Computed values

When the aqueous cleavage of the Si-C bond of Si(OH)3-CH3 (a cluster model of a low-k organosilicate) by acid hydrolysis with H3O⁺ (1 further explicit water, etchant at 1 mol/L, dissociative path) is calculated with r²SCAN-D4/SMD//B3LYP-D4 (remark: this method missed its lab check; with so few waters the barrier may be far off), the Gibbs energy barrier at 25 °C (largest rise from the reactants or any minimum reached first) is 147.0 kJ/mol and the log10 of the Eyring rate per bond in s⁻¹ (25 °C, 1 mol/L of etchant) is -13.0.
When Sb dissolved in nickel monosilicide (space group Pnma) (chemical potentials bounded by the elemental phases or spontaneous vacancy formation, competing compounds not considered) is calculated with PBEsol on r²SCAN geometries (remark: the same calculation in r2SCAN missed its lab check; this route is in doubt), the equilibrium activation energy of diffusion by Si vacancies, from its most stable site (Ni-rich) is 2.00 eV and the equilibrium activation energy of diffusion by Si vacancies, from its most stable site (Si-rich) is 3.18 eV.